DFT results

[PET-OMat-S (machine-learned potential)] trigonal Y2ZnGa3 (P3m1), neutral Y vacancy (V_Y) (site 1 of 2), 24-atom supercell, referenced to the pure elements: ΔEf = 2.19 eV